crystal & system & functional & remark & isotropic ⁶⁹Ga hyperfine coupling a [MHz] & axial ⁶⁹Ga hyperfine coupling b (A∥ = a + 2b) [MHz] \\
\hline
gallium nitride GaN & Mg_{Ga}–F_{i} center, charge -1, spin 1/2, about Cs symmetry, nucleus: Ga with 4 N at 1.94 to 1.95 Å, 4.15 Å from the atom with the most spin, mean of 2 alike & PBEsol on HSE06 geometries & the isotropic part lacks core polarization & -2.43 & 2.23 \\
monoclinic Ga2O3 & Ge_{Ga}–N_{O} center, charge +1, spin 1/2, on the Ga site with 4 O at a mean 1.84 Å and the O site with 3 Ga at a mean 1.87 Å, about C1 symmetry, nucleus: Ga with 4 O at 1.83 to 1.86 Å, 3.42 Å from the atom with the most spin & DD-PBE0 on HSE06 geometries & the isotropic part lacks core polarization & -7.17 & 0.39 \\
gallium arsenide GaAs & Sn_{Ga}–H_{i} center, charge +1, spin 1/2, about C3v symmetry, nucleus: Ga with 4 As at 2.45 to 2.47 Å, 4.09 Å from the atom with the most spin, mean of 3 alike & PBEsol on HSE06 geometries & this charge is never the stable one; the isotropic part lacks core polarization & 19.5 & 5.41 \\